{"compound": "reaction Ir(EtCp)* → Ir* + (EtCp)* on Ir(100)", "method": "harmonic transition-state theory on optB88-vdW//rev-vdW-DF2", "remark": "the same calculation in rev-vdW-DF2 missed its lab check on barriers; DFT didn't follow the whole path", "log10 k_fwd (s⁻¹) at 200 °C": -1.7, "log10 k_fwd (s⁻¹) at 300 °C": 0.8, "log10 k_fwd (s⁻¹) at 400 °C": 2.6, "log10 of the reverse rate constant in s⁻¹ at 300 °C, per site at unit coverages": 0.9}
{"compound": "the reaction Rh(acac)(cod)* → Rh(acac)* + cod* on Rh(111) precovered with 7.6 O per nm²", "system": "1.57 nm² cell, acac: acetylacetonate, cod: 1,5-cyclooctadiene", "method": "harmonic transition-state theory on optB88-vdW//rev-vdW-DF2", "remark": "the same calculation in rev-vdW-DF2 missed its lab check on clean surfaces' barriers; the layer rearranges into a higher form than its reference, and a lower one may exist; the layer has a lower arrangement that the search missed; the search may have missed a lower arrangement of the layer; only an estimate, as no saddle converged; may be too fast, as any rise to the separated fragments isn't counted", "log10 k_fwd (s⁻¹) at 200 °C": -0.3, "log10 k_fwd (s⁻¹) at 300 °C": 2.2, "log10 k_fwd (s⁻¹) at 400 °C": 3.9}
{"compound": "reaction HCOOH* + Cl* → HCOO* + HCl* on Mo(321) precovered with 7.2 Cl per nm²", "system": "in-plane cell area 1.11 nm²", "method": "harmonic transition-state theory on r2SCAN+rVV10//rev-vdW-DF2", "remark": "the same calculation in rev-vdW-DF2 missed its lab check on clean surfaces' barriers; the layer rearranges into a higher form than its reference, and a lower one may exist; the barrier may be too high, as the path starts above the reactants' lowest state", "log10 of the forward rate constant in s⁻¹ at 200 °C, per site at unit coverages": -7.1, "log10 of the forward rate constant in s⁻¹ at 300 °C, per site at unit coverages": -3.5, "log10 of the forward rate constant in s⁻¹ at 400 °C, per site at unit coverages": -0.9}
{"compound": "reaction RuO(PhEt)* → Ru(PhEt)* + O* on Ru(10-11)", "system": "PhEt: ethylbenzene", "method": "harmonic transition-state theory on RPBE//rev-vdW-DF2", "remark": "an adsorbate's ring lies on the surface, and has nearly left its metal", "log10 k_fwd (s⁻¹) at 200 °C": 13.0, "log10 k_fwd (s⁻¹) at 300 °C": 13.1, "log10 k_fwd (s⁻¹) at 400 °C": 13.1}